Computed values

TiV2SnS8 (space group P2/m) | r2SCAN+D3(BJ) | incompressibility: 40 GPa